First-principles data

| formula | space group | system | method | remark | result |
|---|---|---|---|---|---|
| clean Ru(0001) surface | - | C atom (in CH2O; bonded to 2 H and O, and to Ru of the surface) of the adsorbed product of the step OMe* → H2C=O* + H* (earlier: OMe is adsorbed alone), θ = 0.99 nm⁻² | r2SCAN ΔSCF on r2SCAN+rVV10 geometries | not checked against measurements; the product may have lower forms | core-level C 1s binding-energy shift (relative to C bonded to 3 H and O in gaseous MeOH, after adding the adsorbate-free surface's work function) -3.19 eV; initial-state part of the C 1s shift (relative to C bonded to 3 H and O in gaseous MeOH, after adding the adsorbate-free surface's work function) 0.99 eV; final-state (screening) part of the C 1s shift (relative to C bonded to 3 H and O in gaseous MeOH, after adding the adsorbate-free surface's work function) -4.18 eV |
| PH2* dissociation to PH* + H* on Si-terminated PtSi(011) (cell axes ordered b < a < c) | - | - | RPBE//rev-vdW-DF2 | the barrier may be too low, as DFT didn't follow the whole path | forward activation barrier from the adsorbed reactant 0.99 eV |
| monoclinic Hf0.25Zr0.75O2, space group P21/c, doped with barium (6.25% of cation sites) and containing 3.12% compensating oxygen vacancies | - | fully relaxed, single Zr23Hf7Ba2O62 SQS | DFT-r2SCAN | - | direction-averaged clamped-strain static permittivity 20.2; smallest principal component of the clamped static dielectric tensor 16.8; second-largest principal static permittivity at constant strain 21.9; largest principal static εr at constant strain 22.0 |
| gas-phase dissociative ionization e⁻ + GaHMe2 → GaHMe⁺ + CH3 + 2 e⁻ | - | - | CCSD(T)//ωB97X-D3(BJ) | not checked against measurements | thermodynamic threshold energy at 0 K 9.69 eV |
| diamond cubic Si | Fd-3m | Te on Si's site, charge +1, spin 1/2, about Td symmetry, nucleus: Si with 4 Si at 2.36 Å, 4.26 Å from the atom with the most spin, mean of 12 alike | r2SCAN on HSE06 geometries | probably depends on the cell's size; sensitive to the k-mesh; rough, as it's sensitive to the k-mesh; the isotropic part lacks core polarization | ²⁹Si a_iso -5.29 MHz; anisotropic ²⁹Si hyperfine constant b (A∥ = a + 2b) -0.08 MHz |
| Au | Fm-3m | O bound to a monovacancy, nearest neighbors of O: 3 Au | DFT-r2SCAN | rough, from a coarse k-mesh | relaxation volume -1.3 Å^3 |
| gas-phase reaction Si(OCH3)3(CH2CH2CH3) + Si(OH)(OSiH3)3 → Si(OCH3)2(CH2CH2CH3)(OSi(OSiH3)3) + CH3OH | - | second reactant: a molecular model of a lone silanol; surface modeled: silica | r2SCAN-D4//ωB97X-D3(BJ) | not checked against measurements | enthalpy barrier at 298 K with respect to the free reactants on the singlet potential energy surface 46.7 kJ/mol |
| gaseous YCl2(OH2) | - | name: aquadichloroyttrium | ωB97M-V//ωB97X-D3(BJ) | not checked against measurements | adiabatic IP 5.63 eV |
| reaction vtms* → Si(CH3)3* + CH2CH* on Al-terminated θ-CuAl2(001) | - | vtms: vinyltrimethylsilane, SiC5H12 | harmonic transition-state theory on optB88-vdW//rev-vdW-DF2 | the same calculation in rev-vdW-DF2 missed its lab check on barriers | log10(kf/s⁻¹) at 200 °C -0.3; log10(kf/s⁻¹) at 300 °C 1.9; log10(kf/s⁻¹) at 400 °C 3.4; log10 kb (s⁻¹ per site, unit coverages) at 300 °C 0.8; log10 of the reaction probability per incident gas molecule at 300 °C -2.7 |
| Ti-substituted HfO2 (monoclinic, P21/c) with a Ti cation fraction of 6.25% | - | on a (111) polar-phase template at 0% epitaxial strain, in its own energetically favored orientation, one Hf30Ti2O64 quasirandom configuration | DFT-PBEsol | not checked against measurements; the monoclinic phase is strongly distorted | total energy relative to the ferroelectric orthorhombic (Pca2_1) film 20.4 meV per formula unit |
| amorphous Si3N4, surface groups: 4.3 NH2/nm² + 4.3 NH/nm² | - | reaction [C5HF6O2]* + HfCl4 → Cl* + [C5HF6O2]HfCl3 at a full inhibitor layer of hexafluoroacetylacetone (enol) (bound by Hhfac + NH2* → C5HO2F6* + NH3; 1.7 per nm²), slab cell with a surface area of 1.16 nm² | r2SCAN+rVV10 | not checked against measurements; its edge-sharing tetrahedra may be unusually reactive; one patch of a glass that a learned potential made; the slab has a lower form | transition-state energy relative to the separated reactants 0.88 eV; barrier height measured from the adsorbed state 1.77 eV; reaction energy from the separated reactants to the adsorbed products -0.90 eV; E(separated products) − E(separated reactants) -0.05 eV |
| Co(NO)(ads) → Co(ads) + NO(ads) on Co(0001) | - | - | r2SCAN+rVV10//rev-vdW-DF2 | the same calculation in rev-vdW-DF2 missed its lab check; a ligand is bound by another atom than usual | forward activation barrier from the adsorbed reactant 0.10 eV |